Simulation summary

transition-state theory on HSE06-D3(BJ)//r²SCAN+rVV10 run on NH₂/NH-terminated β-Si₃N₄(0001) (6.0 and 6.0 nm⁻², respectively), reaction N-H* + Al(iBu)3 → N-Al(iBu)2* + isobutane (first ligand exchange), computational cell spanning 1.50 nm^2 (remark: r2SCAN+rVV10 missed its lab check on barriers) finished: log10 k for the surface reaction of the adsorbed reactant (k in s⁻¹, 100 °C) = -4.1, log10 k for the surface reaction of the adsorbed reactant (k in s⁻¹, 200 °C) = -0.6, log10 k for the surface reaction of the adsorbed reactant (k in s⁻¹, 300 °C) = 1.7, log10 k for the surface reaction of the adsorbed reactant (k in s⁻¹, 400 °C) = 3.3
transition-state theory on rev-vdW-DF2//r²SCAN+rVV10 run on 2×1-reconstructed clean Si(001), reaction Si4H10(g) → Si2H5* + Si2H5* (dissociative adsorption; the two halves go to the two atoms of one dimer) at whichever two nearby dimer atoms give the lowest path (bare Si and bare Si), 2.36 nm² simulation cell (remark: r2SCAN+rVV10 missed its lab check on barriers) finished: log10 k (s⁻¹) for barrier crossing from the adsorbed state, 800 °C = 10.4, log10 k (s⁻¹) for barrier crossing from the adsorbed state, 1000 °C = 10.7
transition-state theory on RPBE//r²SCAN+rVV10 run on α-cristobalite SiO₂(101) at a single-silanol coverage of 4.9 groups/nm², etch step (*NH)2(*O)SiF + HF(g) + H2O(g) → (*NH)2SiF2 + *OH + H2O(g) (HF breaking the Si-O back bond, with H2O as the proton's relay; NH in place of two of the site's O neighbours), lateral cell size: 1.63 nm² (remark: r2SCAN+rVV10 missed its lab check on barriers; a lower path may exist) finished: log₁₀ of the surface reaction rate constant k (s⁻¹) from the adsorbed state at 25 °C = -28.4, log₁₀ of the surface reaction rate constant k (s⁻¹) from the adsorbed state at 250 °C = -11.5, log₁₀ of the surface reaction rate constant k (s⁻¹) from the adsorbed state at 600 °C = -2.6
transition-state theory on r²SCAN+rVV10 run on otherwise H-terminated Si(110), reaction GeH3* → GeH* + H2(g) (elimination from an adsorbed fragment; the group's H leaves with one of its own H atoms) at two bonded surface atoms (Ge-GeH3 and Ge-H), 1.25 nm² simulation cell (remark: not checked against measurements; a higher saddle may lie on the way; the surface rearranged as it relaxed) finished: lg(k/s⁻¹) at 400 °C = 0.8, lg(k/s⁻¹) at 600 °C = 3.7, lg(k/s⁻¹) at 800 °C = 5.5, lg(k/s⁻¹) at 1000 °C = 6.8